Calculated properties

crystal  space group  system  theory  remark  result
gas-phase reaction Ga(iBu)3 → Ga(iBu)2 + iBu  -  -  r²SCAN-D4//PBE0-D3(BJ)  not checked against measurements  DH_298 (bond dissociation enthalpy) 276.9 kJ mol⁻¹
3C-SiC  -  Fe_Si, charge state q = 0  PBEsol  from a small supercell, whose images affect the defect strongly  separation between the iron atom and each of its 4 nearest carbon atoms 1.88 Å; k_stretch(Fe–C) for the 4 nearest C atoms 9.5 eV/Å²
OSG (SiCOH) with one methyl group per three Si atoms (modeled as Si30C10O55H30)  -  reaction Si-O + HF → Si-F + H-O of one molecule with one Si-O bond, attack at the Si of one SiO3C1 unit, 1.64 Å bond picked for low saddle-point energy, leaving O shared by 2 Si with a bridging angle of 124°  r²SCAN+rVV10  not checked against measurements; the glass is a bond-switching model  ΔE(free molecule + empty glass → pre-reaction complex) -0.42 eV
amorphous HfSiO4 with one added Ru atom  -  charge state q = +3, electron chemical potential at midgap, average over the cells' most stable sites  r²SCAN+rVV10 on r²SCAN geometries  not checked against measurements; a learned potential made the glass  formation energy in the Ru-rich limit (bulk Ru reference) 4.08 eV; solution energy (atomic Ru reference) -2.59 eV
phosphosilicate glass (PSG) with P:Si = 1:8 (Si32P4O74 model)  -  one NO molecule, at the bottleneck of one simulation cell, within a ring of 9 Si, 1 P and 10 O, centered 1.48 Å from the nearest atom of the unperturbed glass, shortest contact N···O 2.53 Å  r²SCAN+rVV10  not checked against measurements; the glass is a bond-switching model; the search can miss sites where the gas takes an electron or reacts  activation energy for permeation, from the gas phase to the top of the easiest path through the glass 0.65 eV; migration energy E_m (deepest site to the peak of the lowest-barrier path across the glass) 1.05 eV; zero-point energy correction to the permeation barrier 0.05 eV
polar orthorhombic (Pca21) ZrO2 with Gd on 6.25% of the cation sites, Ce on 3.12% of the cation sites and compensating vacancies on 1.56% of the O sites  -  stress-free, one quasi-random Zr29Gd2CeO63 cell, uniform polarization reversal with oxygen crossing the cation planes, through Pbcm  LDA  the same calculation in r2SCAN+rVV10 missed its lab check; real films switch at far lower fields  ideal coercive field from the steepest point of the switching energy profile, forward 14.1 MV/cm; E_c (intrinsic, max. path slope, backward) 17.2 MV/cm
Ga(OH)2(H2O)-NH2 dissolved in water  -  before any attack on the bond shown by the dash, its lowest tautomer has a proton moved  B3LYP-D4/C-PCM  -  Ga–N distance to the leaving group 2.020 Å
wurtzite AlN  P63mc  Ge on Al's site, charge -1  r²SCAN + T-matrix  not checked against measurements; the defect's scattering is probably a little low; a weak resonance can come from the cell's size  ν_res for phonon scattering 2.8 THz